SrAuSn2 [Cmcm], (100) surface, ending in SrAuSn2 over SrAuSn2 by r²SCAN => direction-averaged surface stress (tensile positive) 0.6 N/m
BaBi2Mg2(103) slab [I4/mmm], terminated by Mg over Bi by r2SCAN+rVV10 => direction-averaged surface stress (tensile positive) 0.7 N/m
BaIn(110) slab [Cmcm], terminated by Ba over In, Ba and In by r²SCAN => direction-averaged surface stress (tensile positive) 0.4 N/m
CIr2Sr3(111) slab [C2/c], terminated by Sr over Sr and Sr by r²SCAN => direction-averaged surface stress (tensile positive) 2.2 N/m
Au2Ca(101) slab [Imma], terminated by 2 Au over Ca by r²SCAN => direction-averaged surface stress (tensile positive) 1.0 N/m
Nb2Se9(01-1) slab [P-1], terminated by 3 Se over 2 Se by r2SCAN+rVV10 => direction-averaged surface stress (tensile positive) 0.0 N/m
Nb2PtRh(001) slab [I4/mmm], terminated by a half-occupied layer of RhPt over 2 Nb by r²SCAN => direction-averaged surface stress (tensile positive) 2.4 N/m
Ba2IrO5 [Pnma], (001) surface, ending in Ba over O by r²SCAN => direction-averaged surface stress (tensile positive) 0.7 N/m
Zr4NiP [P4/mcc], (100) surface, ending in half a plane of P over Zr by r²SCAN => direction-averaged surface stress (tensile positive) -0.3 N/m
FeO6RuSn(100) slab [P42nm], terminated by 3 O over FeSnRu by r²SCAN => direction-averaged surface stress (tensile positive) -0.9 N/m
tetravanadium heptoxide(214) slab [P-1], terminated by 1.5 O (out of 2 O) over 0.5 O (out of 2 O) and V4O3 by r²SCAN => direction-averaged surface stress (tensile positive) 0.2 N/m
brannerite-type copper metavanadate(110) slab [C2/m], terminated by O over O and V by r²SCAN => direction-averaged surface stress (tensile positive) 1.4 N/m